DFT results

r2SCAN-D4//ωB97X-D3(BJ) predicts that the gas-phase dissociative electron attachment e⁻ + SnFCl → SnCl⁻ + F (remark: not checked against measurements) has a thermochemical threshold at 0 K of 3.67 eV.
ωB97M-V//ωB97X-D3(BJ) predicts that the gas-phase dissociative electron attachment e⁻ + SiF(OMe)2 → Si(OMe)2 + F⁻ (remark: not checked against measurements) has a thermochemical threshold at 0 K of 1.02 eV.
B2GP-PLYP-D3(BJ)//ωB97X-D3(BJ) gives the gas-phase dissociative electron attachment e⁻ + ZrH3(SH) → ZrH3 + SH⁻ (remark: not checked against measurements) a thermochemical threshold at 0 K of 1.89 eV.
ωB97M-V//ωB97X-D3(BJ) gives the gas-phase dissociative electron attachment e⁻ + Cr(CO)3 → Cr(CO)2⁻ + CO (remark: not checked against measurements; a ground state's spin is unsure; spin-contaminated) a thermochemical threshold at 0 K of 0.34 eV.
r2SCAN-D4//ωB97X-D3(BJ) gives the gas-phase dissociative electron attachment e⁻ + GaCl2(OCH2CF3) → GaCl2⁻ + OCH2CF3 (remark: not checked against measurements) a thermochemical threshold at 0 K of 0.62 eV.
PBE0-D3(BJ)//ωB97X-D3(BJ) gives the gas-phase ion-pair formation e⁻ + MeNHNH2 → CH3NHNH⁺ + H⁻ + e⁻ (parent molecule: methylhydrazine) (remark: not checked against measurements) a thermochemical threshold at 0 K of 9.77 eV.
ωB97M-V//ωB97X-D3(BJ) gives the gas-phase dissociative electron attachment e⁻ + HfCp2(NH2) → HfCp2 + NH2⁻ (remark: not checked against measurements; a ground state's spin is unsure) a thermochemical threshold at 0 K of 3.96 eV.
CCSD(T)//ωB97X-D3(BJ) predicts that the gas-phase DEA reaction SFCl + e⁻ → SCl⁻ + F (remark: not checked against measurements) has a thermochemical threshold at 0 K of 0.99 eV.
PBE0-D3(BJ)//ωB97X-D3(BJ) predicts that the gas-phase dissociative ionization e⁻ + BMe(PH3) → B(PH3) + CH3⁺ + 2 e⁻ (remark: not checked against measurements; a ground state's spin is unsure) has a thermochemical threshold at 0 K of 13.89 eV.
ωB97M-V//ωB97X-D3(BJ) gives the gas-phase dissociative ionization e⁻ + MoOCl(OEt) → MoCl(OEt)⁺ + O + 2 e⁻ (remark: not checked against measurements) a thermochemical threshold at 0 K of 13.96 eV.
r2SCAN-D4//ωB97X-D3(BJ) predicts that the gas-phase dissociative ionization e⁻ + SiH(OH)2 → Si(OH)2 + H⁺ + 2 e⁻ (remark: not checked against measurements) has a thermochemical threshold at 0 K of 15.55 eV.
PBE0-D3(BJ)//ωB97X-D3(BJ) gives the WF3⁺ + OH⁻ channel in the electron-impact ion-pair dissociation of gas-phase WF3(OH) (remark: not checked against measurements; a ground state's spin is unsure) a thermochemical threshold at 0 K of 11.31 eV.